DFT results

Within EAM (force field), TaPt (P4/mmm) (remark: doubtful: it relaxed to a cell whose proportions differ from the given one's by over 8%) is found to have a frequency of the lowest Γ-point optical mode (negative values denote imaginary frequencies) of 70.26 cm^-1.
Zr2TiN (P6_3/mmc) was studied in GGA-PBEsol, where its frequency of the lowest Γ-point optical mode (negative values denote imaginary frequencies) equals 49.83 cm^-1.
CoPtPdNi (I-4m2) was studied in EAM (force field), where its frequency of the lowest Γ-point optical mode (negative values denote imaginary frequencies) equals 114.1 cm^-1.
Within MACE-MPA-0 (machine-learned potential), AuAsO4 (I-4) is found to have a frequency of the lowest Γ-point optical mode (negative values denote imaginary frequencies) of 152.4 cm^-1.